DFT results

crystal; system; theory; remark; surface formation energy (mean of both faces, relative to the equally strained crystal) [J/m^2]; energy above the unstrained bulk P21/c phase [meV per cation]; size of the vacuum-level shift from one face to the other [eV]
a free-standing (111) film of 5 cation layers cut from cubic (Fm-3m) ZrO2; at +1.5% biaxial strain, bare, held to its symmetry; PBEsol on r2SCAN+rVV10 geometries; "not checked against measurements; keeps its phase only while its symmetry is held"; 1.15; 490.6; 0.00